DFT results

InLuSr2Te4 (P2/m), external pressure of 1 GPa | PBEsol | theoretical bandgap 0.00 eV
ScLiSe2 (P3m1) | HSE06 | theoretical bandgap 2.39 eV